formula	space group	case	functional	theoretical E<sub>g</sub> [eV]
Zr<sub>2</sub>N<sub>2</sub>O	I4/mmm, #139	-	HSE	2.72
NaAuBaTeSe	P2, #3	-2.4% strain along the [010] axis, no transverse cell relaxation	M05-2X	5.01